DFT (r2SCAN) predicts that Sc3As2(010) (Pnma, orthorhombic) (7.7-Å-thick slab) has a work function Φ of 3.50 eV. DFT (r2SCAN) gives CaAgGa4(001) (C2/m, monoclinic) (15.5-Å-thick slab) a work function Φ of 4.43 eV.